We ran optB88-vdW//r2SCAN+rVV10 on the reaction [C4H9S]* + HfCl4 → Cl* + [C4H9S]HfCl3 at a full inhibitor layer of butanethiol (bound by BuSH → C4H9S* + H*; 5.1 per nm²), less one molecule per cell, on pristine C54-TiSi2(001) (lateral cell area: 1.57 nm²) (remark: not checked against measurements; the separated products may be too high; the slab has a lower form) and found that its reaction energy between isolated reactants and isolated products is 1.60 eV.

We ran RPBE//rev-vdW-DF2 on the reaction HI* + Br* → HBr* + I* on Mo(110) (remark: not checked against measurements) and found that its reaction energy at infinite separation of the adsorbed species is 0.11 eV.

When the reaction Mo(CO)6 → Mo(CO)5* + CO* at a full inhibitor layer of 3-hexyne (bound by hexyne → C6H9* + ½ H2; 3.4 per nm²) on bare W(110) slab (lateral cell area: 1.48 nm²) is calculated with optB88-vdW//r2SCAN+rVV10 (remark: not checked against measurements; other bonds change too), the ΔE_rxn (separated reactants → adsorbed products) is 0.77 eV.

When the reaction Rh(cyclo[CH2CH2CHCHCH2CHCHCH])(Cp)* → Rh(Cp)* + cyclo[CH2CH2CHCHCH2CHCHCH]* on Rh(111) is calculated with RPBE//rev-vdW-DF2 (remark: this method puts whole depositions too far uphill; a bond is so stretched that an adsorbate may be little more than its pieces), the reaction energy at infinite separation of the adsorbed species is -0.64 eV.